Computed values

Q: What does r²SCAN give for calcium rhodium hydride (Ca3Rh2H12) (space group No. 164)?
A: The effective hole mass parallel to the ab plane is 1.2 m_e and the c-axis hole effective mass is 0.84 m_e.

Task: estimate the r2SCAN+rVV10 result for lithium barium hafnium chloride (Li2BaHfCl8) (space group No. 12).
Answer: hole effective mass along the a axis 0.43 m_e and hole effective mass along the b axis 32 m_e

Task: estimate the r²SCAN result for BaW2TeO9 (space group No. 4).
Answer: hole effective mass along the b axis 3.4 m_e, hole effective mass along the a axis 5.3 m_e and c-axis hole effective mass 17 m_e

Task: estimate the r²SCAN result for RaNp(PO4)2 (space group No. 15).
Answer: hole effective mass along the b axis 10 m_e

Task: estimate the r2SCAN+rVV10 result for LaAgP2Se6 (space group P-31c).
Answer: effective hole mass parallel to the ab plane 2.6 m_e and c-axis hole effective mass 2.4 m_e

Task: estimate the r2SCAN+rVV10 result for InGaSeS (space group P-3m1).
Answer: effective hole mass parallel to the ab plane 2.0 m_e and c-axis hole effective mass 0.16 m_e

Q: What does r2SCAN+rVV10 give for Na3La2PrTe6 (space group C2/m)?
A: The effective hole mass along the ab-plane normal is 0.53 m_e, the hole effective mass along the b axis is 1.6 m_e and the hole effective mass along the a axis is 1.6 m_e.

Q: What does r2SCAN+rVV10 give for Pr3CCl5 (space group No. 15)?
A: The hole effective mass at 17° from the c* axis is 9.2 m_e, the hole band mass in a direction inclined at 17° to [100] is 11 m_e and the hole effective mass along the b axis is 11 m_e.

Task: estimate the r2SCAN+U result for calcium iron oxide (CaFe2O4) (space group No. 141).
Answer: effective hole mass parallel to the ab plane 6.1 m_e and c-axis hole effective mass 14 m_e

Q: What does r²SCAN give for NbVCo2Ge2 (space group Pm)?
A: The hole band mass in a direction inclined at 7° to [100] is 1.3 m_e, the hole effective mass along the b axis is 1.5 m_e and the hole effective mass at 7° from the c* axis is 1.6 m_e.

Task: estimate the r2SCAN+U result for chromium niobium molybdenum oxide (CrNbMoO6) (space group No. 15).
Answer: mh* (12° from c) 1.4 m_e, hole effective mass along the b axis 1.8 m_e and effective mass of holes at 12° to the bc-plane normal 11 m_e

Task: estimate the r2SCAN+rVV10 result for C22H22Cl2S2 (space group No. 2).
Answer: hole effective mass at 2° from the b axis 2.0 m_e, effective mass of holes at 26° to the bc-plane normal 6.3 m_e and hole effective mass mh* at 7° to the [10−1] axis 12 m_e

Task: estimate the r2SCAN+rVV10 result for rubidium potassium thallium bromide (Rb2K3TlBr6) (space group No. 12).
Answer: mh* (14° from c) 1.9 m_e, effective mass of holes at 14° to the bc-plane normal 4.6 m_e and hole effective mass along the b axis 6.9 m_e

Task: estimate the r2SCAN+rVV10 result for rubidium thallium gold iodide (RbTlAu2I4) (space group No. 23).
Answer: c-axis hole effective mass 1.3 m_e, hole effective mass along the a axis 1.7 m_e and hole effective mass along the b axis 1.7 m_e

Task: estimate the r²SCAN result for Hf2ON2 (space group No. 1).
Answer: hole effective mass mh* at 5° to the [110] axis 1.0 m_e, hole effective mass at 10° from the c* axis 3.1 m_e and hole effective mass mh* at 11° to the [1−10] axis 4.6 m_e

Q: What does r2SCAN+rVV10 give for cesium rubidium beryllium bromide (CsRbBe2Br6) (space group No. 15)?
A: The effective hole mass mh parallel to [101] is 2.6 m_e, the hole effective mass along the b axis is 3.2 m_e and the hole effective mass mh* at 15° to the [10−1] axis is 36 m_e.

Q: What does r2SCAN+U give for potassium manganese chloride (KMnCl3) (space group No. 62)?
A: The hole effective mass along the b axis is 7.3 m_e and the hole effective mass along the a axis is 8.5 m_e.

Task: estimate the r2SCAN+rVV10 result for C10H11N3OS (space group No. 2).
Answer: effective mass of holes at 14° to the bc-plane normal 11 m_e, mh* (14° from c) 28 m_e and effective mass of holes at 21° to the ac-plane normal 35 m_e

Q: What does r²SCAN give for Zr2ON2 (space group I4/mmm)?
A: The effective hole mass parallel to the ab plane is 0.49 m_e.

Q: What does r2SCAN+rVV10 give for cesium potassium tin fluoride (CsKSnF4) (space group No. 107)?
A: The effective hole mass parallel to the ab plane is 1.5 m_e.

Task: estimate the r2SCAN+U result for Ag2MnFe2(PO4)3 (space group No. 15).
Answer: hole effective mass along the b axis 4.5 m_e and mh* (9° from c) 15 m_e

Task: estimate the r²SCAN result for potassium niobium sulfide (KNbS6) (space group No. 9).
Answer: effective hole mass mh parallel to [10−1] 2.5 m_e, hole effective mass mh* at 5° to the [101] axis 3.8 m_e and hole effective mass along the b axis 35 m_e

Task: estimate the r2SCAN+rVV10 result for HgGeSe (space group Pmn21).
Answer: hole effective mass along the b axis 0.36 m_e, c-axis hole effective mass 0.52 m_e and hole effective mass along the a axis 1.0 m_e

Task: estimate the r2SCAN+U result for Ba2MnNbO6 (space group C2/c).
Answer: hole effective mass mh* at 4° to the [101] axis 0.95 m_e, hole effective mass along the b axis 1.2 m_e and hole effective mass mh* at 4° to the [10−1] axis 1.5 m_e

Task: estimate the r2SCAN+rVV10 result for C12H18MoN6O3 (space group No. 148).
Answer: effective hole mass parallel to the ab plane 19 m_e and c-axis hole effective mass 26 m_e

Task: estimate the r2SCAN+rVV10 result for cadmium zinc telluride (CdZn2Te3) (space group No. 9).
Answer: hole effective mass at 13° from the c* axis 0.48 m_e, hole band mass in a direction inclined at 13° to [100] 0.54 m_e and hole effective mass along the b axis 0.62 m_e

Q: What does r2SCAN+rVV10 give for K2ZrCl4F2 (space group No. 12)?
A: The hole effective mass along the b axis is 1.0 m_e, the c-axis hole effective mass is 1.4 m_e and the hole effective mass perpendicular to the bc plane is 12 m_e.

Q: What does r²SCAN give for tetragonal PdS?
A: The effective hole mass parallel to the ab plane is 1.9 m_e and the c-axis hole effective mass is 1.3 m_e.

Q: What does r²SCAN give for RbNa2BiF6 (space group R3)?
A: The effective hole mass parallel to the ab plane is 20 m_e and the c-axis hole effective mass is 11 m_e.

Task: estimate the r2SCAN+rVV10 result for cesium thallium antimonide (Cs2TlSb) (space group No. 44).
Answer: c-axis hole effective mass 0.64 m_e, hole effective mass along the a axis 0.84 m_e and hole effective mass along the b axis 3.5 m_e

Q: What does r2SCAN+rVV10 give for cesium neodymium promethium selenide (Cs4NdPm3Se8) (space group No. 166)?
A: The effective hole mass parallel to the ab plane is 0.55 m_e and the c-axis hole effective mass is 3.4 m_e.

Q: What does r²SCAN give for K2Na2Eu4Nb2O13 (space group No. 15)?
A: The hole effective mass along the b axis is 19 m_e and the c-axis hole effective mass is 35 m_e.